DFT results

CoIrPt2 (#160) was studied in r2SCAN, where its density equals 18.9 g/cm³.
Within r2SCAN+U+rVV10, HgNi2I6 (#162) is found to have a theoretical band gap of 1.65 eV.
Cs6CaCl8 (#148) was studied in r2SCAN+rVV10, where its mean Bader basin volume (Cs) equals 37.3 Å³, its mean Bader basin volume (Ca) equals 13.2 Å³ and its mean Bader basin volume (Cl) equals 35.7 Å³.
CsPdHBr6 (P-1) was studied in r2SCAN+rVV10, where its field gradient Vzz (Cs) equals -4.16 ×10²¹ V/m², its field gradient's asymmetry (Cs) equals 0.67, its quadrupole coupling size (Cs) equals 0.345 MHz, its highest NQR line (Cs) equals 0.070 MHz, its field gradient Vzz (H) equals 0.47 ×10²¹ V/m² and its field gradient's asymmetry (H) equals 0.27.